Computed values

formula; space group; case; functional; remark; result
wurtzite GaN; P63mc; Cd on Ga's site next to Si on Ga's site, in its lowest form at each charge; DD-r²SCAN; not checked against measurements; "relaxation volume ΔV_rel of the +1 charge state, Fermi energy at the valence band edge 3.5 Å3; Ω_rel for q = +1 with EF at the conduction-band minimum 9.5 Å3; dE_f/dε_∥ ((001) biaxial strain, tension positive, charge state +1, EF = E_VBM) -87 meV/%; lowest slope of formation energy vs. tensile strain among defect orientations, uniaxial stress along [100], charge +1, Fermi level at the valence band maximum -70 meV/%; max ∂E_form/∂ε for [100] uniaxial stress, tension positive, maximum taken over orientations, charge state q = +1, εF = VBM -3 meV/%"
β-SiC; -; point defect Fe_{i}, in the lowest form on its migration path; GGA-PBEsol; not checked against measurements; "relaxation volume ΔV_rel of the +2 charge state, Fermi energy at the valence band edge 6.0 Å3; Ω_rel for q = +2 with EF at the conduction-band minimum 4.7 Å3"
diamond (C); -; (Be_{C}–S_{C}) defect complex, in its lowest form at each charge; DD-r²SCAN; -; "Ω_rel at q = 0 10.2 Å3; rate of change of formation energy with (001) in-plane biaxial tensile strain at charge 0 -533 meV/%; strain derivative of the defect formation energy for uniaxial stress along [110] (tensile strain positive), charge state 0, minimum over defect orientations -293 meV/%; rate of change of the formation energy with uniaxial-stress tensile strain along [110], q = 0, highest value over orientations -235 meV/%"
rhombohedral perovskite LaAlO3; -; point defect Sn_{Al}, in its lowest form at each charge; r²SCAN; "rough, as the host's stress is far from linear; not checked against measurements"; "relaxation volume ΔV_rel of the -1 charge state, Fermi energy at the valence band edge 23.2 Å3; Ω_rel for q = -1 with EF at the conduction-band minimum 24.2 Å3; dE_f/dε_∥ ((001) biaxial strain, tension positive, charge state -1, EF = E_VBM) -533 meV/%; lowest slope of formation energy vs. tensile strain among defect orientations, uniaxial stress along [100], charge -1, Fermi level at the valence band maximum -323 meV/%; max ∂E_form/∂ε for [100] uniaxial stress, tension positive, maximum taken over orientations, charge state q = -1, εF = VBM -18 meV/%"
zinc-blende Si0.5Ge0.5; F-43m; point defect Nb_{Si}, an ordered alloy, in its lowest form at each charge; HSE; not checked against measurements; "relaxation volume ΔV_rel of the -1 charge state, Fermi energy at the valence band edge 11.6 Å3; Ω_rel for q = -1 with EF at the conduction-band minimum 14.4 Å3; dE_f/dε_∥ ((001) biaxial strain, tension positive, charge state -1, EF = E_VBM) -80 meV/%; formation energy strain slope, uniaxial tension ∥ [110], q = -1, EF − E_VBM = 0 -38 meV/%"
HfZrO4; Pc; F on O's site next to Sc on Hf's site, an ordered alloy, in its lowest form at each charge; DD-r²SCAN; not checked against measurements; "relaxation volume ΔV_rel of the -1 charge state, Fermi energy at the valence band edge 3.3 Å3; Ω_rel for q = -1 with EF at the conduction-band minimum 1.2 Å3"
beta-Ga2O3; C2/m; Zr on Ga's site next to interstitial H, in its lowest form at each charge; HSE; "the pair may not be bound; not checked against measurements"; "relaxation volume ΔV_rel of the +2 charge state, Fermi energy at the valence band edge 11.6 Å3; Ω_rel for q = +2 with EF at the conduction-band minimum 26.4 Å3; dE_f/dε_∥ ((001) biaxial strain, tension positive, charge state +2, EF = E_VBM) -181 meV/%; formation energy strain slope, uniaxial tension ∥ [100], q = +2, EF − E_VBM = 0 -36 meV/%"
hexagonal GeO2; -; (Al_{Ge}–F_{O}) defect complex, in its lowest form at each charge; DD-r²SCAN; not checked against measurements; "relaxation volume ΔV_rel of the +1 charge state, Fermi energy at the valence band edge 1.9 Å3; Ω_rel for q = +1 with EF at the conduction-band minimum 9.5 Å3"
zinc-blende GaAs; F-43m; Be on Ga's site next to O on As's site, in its lowest form at each charge; DD-r²SCAN; -; "Ω_rel at q = 0 -24.8 Å3; rate of change of formation energy with (001) in-plane biaxial tensile strain at charge 0 133 meV/%; strain derivative of the defect formation energy for uniaxial stress along [110] (tensile strain positive), charge state 0, minimum over defect orientations 21 meV/%; rate of change of the formation energy with uniaxial-stress tensile strain along [110], q = 0, highest value over orientations 110 meV/%"
AlN; F-43m; Sb on N's site at the intrinsic stacking fault on (111), charge 0; r²SCAN (VASP); -; defect relaxation volume away from the fault, in the bulk-like region 25.0 Å3
diamond cubic Si; Fd-3m; (Se_{Si}–F_{i}) defect complex, in its lowest form at each charge; r²SCAN; -; "relaxation volume ΔV_rel of the +1 charge state, Fermi energy at the valence band edge 17.0 Å3; Ω_rel for q = +1 with EF at the conduction-band minimum 14.2 Å3; dE_f/dε_∥ ((001) biaxial strain, tension positive, charge state +1, EF = E_VBM) -130 meV/%; lowest slope of formation energy vs. tensile strain among defect orientations, uniaxial stress along [110], charge +1, Fermi level at the valence band maximum -121 meV/%; max ∂E_form/∂ε for [110] uniaxial stress, tension positive, maximum taken over orientations, charge state q = +1, εF = VBM -1 meV/%"
α-quartz SiO2; P3221; P on Si's site next to a vacancy of Si, in its lowest form at each charge; r²SCAN; "depends on the cell's size; not checked against measurements"; Ω_rel at q = 0 -7.1 Å3